First-principles data

optB88-vdW//rev-vdW-DF2 predicts that dissociation of adsorbed SiI<sub>3</sub>N(CH<sub>3</sub>)<sub>2</sub> into SiI<sub>2</sub>N(CH<sub>3</sub>)<sub>2</sub>* and I* on Si-terminated t-MoSi<sub>2</sub>(112) (tetragonal) (remark: not checked against measurements) has a ΔE<sub>rxn</sub> (species adsorbed separately) of -1.59 eV. rev-vdW-DF2 gives outward diffusion of C at the Si-terminated NbSi2(10-12) surface (1.0 C atoms/nm², from its most stable site up to 2.15 Å deep to that on the surface) (remark: not checked against measurements; a host atom moved far off its site) an overall energy barrier without zero-point correction of 0.60 eV, a zero-point energy (ZPE) contribution to the activation barrier of -0.02 eV and a ν<sub>0</sub>(300 °C) of 7.6e+12 s⁻¹. HSE06 on r2SCAN+rVV10 geometries predicts that monoclinic (P21/c) ZrO<sub>2</sub> with Gd on 6.25% and Ce on 3.12% of cation sites and compensating vacancies on 1.56% of O sites (zero stress, one Zr<sub>29</sub>Gd<sub>2</sub>CeO<sub>63</sub> special quasirandom structure (SQS)) (remark: not checked against measurements; 4f levels left out) has a calculated VBM–CBM gap (counting any defect levels) of 3.6 eV. r²SCAN predicts that a defect pair of a C atom occupying an O lattice site and a C atom occupying an O lattice site in quartz (silicon dioxide) (P3<sub>2</sub>21, #154) (charge state 0) has a Si Bader charge (mean of 2 atoms, 1.9 Å from defect centre) of 3.10 e, a Si Bader charge (one atom, 2.6 Å from the defect center) of 3.11 e, an O Bader charge (one atom, 2.7 Å from the defect center) of -1.61 e, an O Bader charge (mean of 2 atoms, 2.8 Å from defect centre) of -1.62 e, an O Bader charge (one atom, 2.9 Å from the defect center) of -1.61 e and a Si Bader charge (one atom, 3.1 Å from the defect center) of 3.11 e. PBE0-D3(BJ)//ωB97X-D3(BJ) gives the gas-phase dissociative electron attachment e⁻ + HfCl3(StBu) → HfCl2(StBu) + Cl⁻ (remark: not checked against measurements) a thermodynamic threshold energy at 0 K of 1.74 eV. HISS predicts that an interstitial O2 molecule in amorphous Ga-Zn oxide (Ga:Zn = 1:5) (at a site beside a void where it rests at charge 0 as a triplet O2 molecule, with O bonded to no metal, and O bonded to Zn at 2.47 Å, Fermi level at the conduction band minimum, against O2 gas) (remark: a learned potential made the glass; not checked against measurements, and a related check on crystals missed; without dispersion; one site in one model; includes a lasting rearrangement of the glass) has a charged-state formation energy (q = -2) of -1.84 eV. ωB97M-V//PBE0-D3(BJ) gives the gas-phase reaction AsH2Cl → AsH2 + Cl a bond dissociation enthalpy, ΔH_298 of 307.2 kJ/mol, a free energy change ΔG for the reaction at 298 K, 1 bar of 271 kJ/mol, a free energy change ΔG for the reaction at 500 K, 1 bar of 246 kJ/mol and a free energy change ΔG for the reaction at 700 K, 1 bar of 221 kJ/mol. B2GP-PLYP-D3(BJ)//ωB97X-D3(BJ) predicts that the gas-phase dissociation InMe(OiPr) → In(OiPr) + CH3 (remark: not checked against measurements) has a BDE(0 K) of 0.54 eV.